Simulation summary

compound  symmetry  functional  result
F3 H2 Tl1  C2/c  DFT (r2SCAN)  fluorine 2p occupation number per atom 5.6; mean energy of the filled fluorine 2p states measured from the valence band edge -2.98 eV
Bi2 C1 Sb1 Sc5  P4/mmm  DFT (r2SCAN)  second-order elastic constant C11 155 GPa; second-order elastic constant C12 31.2 GPa; second-order elastic constant C13 33.2 GPa; second-order elastic constant C33 178 GPa; second-order elastic constant C44 25.3 GPa; second-order elastic constant C66 54.6 GPa
ameghinite (NaB3O3(OH)4)  -  DFT (r2SCAN)  electron effective mass 0.58 m0
Cl8 In1 Sn2 Ti1  P-1  r²SCAN+U+rVV10  magnetisation μ0M 0.034 T
Cu1 Te3 Th1 Tl1  Cmcm  r²SCAN+rVV10  thallium 6s occupation number per atom 1.9; mean energy of the filled thallium 6s states measured from the valence band edge -4.78 eV; thallium 6p occupation number per atom 1.0; copper 3d occupation number per atom 9.8; mean energy of the filled copper 3d states measured from the valence band edge -1.97 eV; thorium 6d occupation number per atom 2.5
Ir3 La2 Sn4 Zn1  P-4m2  DFT (r2SCAN)  CIE 1976 lightness 75; a* 0.00; CIELAB b* 9; metric chroma C*ab 9
Ag1 La2 N1 Ru1  P4/mmm  DFT (r2SCAN)  CIE 1976 lightness 80; a* -1; CIELAB b* 10; metric chroma C*ab 10
Au6 Pd5 Zr1  Cmmm  DFT (r2SCAN)  ΔEf -0.31 eV atom⁻¹